We ran PET-OMat-S (machine-learned potential) on In4P2AsSb (No. 6) and found that its elastic Debye temperature is 240.4 K.
When GaAlAs2 (P3m1) is calculated with PBE, the elastic Debye temperature is 346.4 K.
We ran MACE-MPA-0 (machine-learned potential) on Mn3SnAs (manganese tin arsenide) (No. 166) (remark: not the ground state; doubtful: it relaxed to a cell whose proportions differ from the given one's by over 8%) and found that its elastic Debye temperature is 295.2 K.
We ran PBEsol on HfTiN2 (hafnium titanium nitride) (No. 123) (using the HfZrN2 cell parameters) and found that its elastic Debye temperature is 568.5 K.
When Cd3Zn2S4Se (No. 160) is calculated with revPBE+D3(BJ), the elastic Debye temperature is 223.9 K.
We ran RPBE on marcasite-type RuAs2 (Pnnm) and found that its elastic Debye temperature is 454.6 K.
When Zr2CP (No. 123) is calculated with r²SCAN, the elastic Debye temperature is 589.0 K.
We ran GFN1-xTB (tight binding) on rock-salt gallium monoarsenide (No. 225) and found that its elastic Debye temperature is 239.6 K. In experiments on GaAs (F-43m), the Debye temperature is 350 K.
When GaAl2PAs2 (No. 8) is calculated with PET-OMat-S (machine-learned potential), the elastic Debye temperature is 391.1 K.
When KC (potassium carbide) (No. 71) is calculated with PET-OMAD-S (machine-learned potential), the elastic Debye temperature is 227.1 K.
We ran WC on intermetallic MgAl3 (No. 65) and found that its elastic Debye temperature is 479.4 K.
When elemental tin (Sn) (No. 194) is calculated with LDA, the elastic Debye temperature is 222.0 K. In the lab, Sn (β, white, I41/amd) shows a Debye temperature of 196 K (0 K).
When wurtzite indium monoarsenide is calculated with SCAN (remark: doubtful), the elastic Debye temperature is 215.2 K. As measured, InAs (sphalerite, F-43m) has a Debye temperature of 249 K (0 K).
We ran PBEsol on Zn6SSe5 (No. 156) and found that its elastic Debye temperature is 281.2 K.
When ScZnInO4 (scandium zinc indium oxide) (No. 160) is calculated with PBEsol, the elastic Debye temperature is 449.5 K.
When MgSeO4 (Cmcm) (on the lattice of MnSeO4) is calculated with PBEsol, the elastic Debye temperature is 437.4 K.
When zirconium orthogermanate (ZrGeO4) (No. 4) is calculated with PBE, the elastic Debye temperature is 472.7 K.
We ran PBEsol on InAlP2 (indium aluminum phosphide) (No. 156) and found that its elastic Debye temperature is 369.7 K.
We ran PBE on Pb3Ge5 (lead germanide) (No. 6) and found that its elastic Debye temperature is 186.8 K.
We ran MACE-MPA-0 (machine-learned potential) on hcp nickel (No. 194) and found that its elastic Debye temperature is 460.0 K. In the lab, Ni (fcc, Fm-3m) shows a Debye temperature of 450 K.
When Na2MgSe2 (sodium magnesium selenide) (No. 72) is calculated with PBEsol, the elastic Debye temperature is 211.7 K.
When γ-titanium monoaluminide is calculated with PBEsol, the elastic Debye temperature is 567.5 K.
When intermetallic WMo (No. 65) is calculated with MACE-MPA-0 (machine-learned potential), the elastic Debye temperature is 399.5 K.
When In4PAs2Sb (No. 25) is calculated with PBE (remark: doubtful), the elastic Debye temperature is 231.1 K.